{"compound": "MgVO₃", "space_group": "#2", "method": "r2SCAN+U", "E(VB) − E(VB−1) in the spin channel of the valence-band maximum [eV]": 0.00}
{"compound": "Co₂SbTe", "space_group": "#187", "method": "r2SCAN with spin–orbit coupling", "orbital moment per Sb atom (M ∥ c) [μB]": 0.015, "orbital moment per Te atom (M ∥ c) [μB]": 0.012, "Sb orbital moment for magnetization along the a axis [μB]": 0.006, "Te orbital moment for magnetization along the a axis [μB]": 0.012}
{"compound": "Ti3CoAl3Ge2", "space_group": "P-62m", "method": "r2SCAN with spin–orbit coupling", "orbital moment per Co atom (M ∥ c) [μB]": 0.026}
{"compound": "Nb₂CrMn₃", "space_group": "#166", "method": "DFT (r2SCAN)", "energy above the convex hull [meV per atom]": 48}